DFT results

crystal & space group & case & method & density of states within about 0.4 eV of the Fermi level [states/eV per atom] \\
\hline
Sc2Rh5B2Si & P4/mbm & N substituting for B, 1 in 8 & HSE & 0.208 \\
PdCoAs6 & C2/m & phosphorus dopant on an arsenic site (site 3 of 4), sublattice concentration 1/24 & GGA-PBEsol & 0.383 \\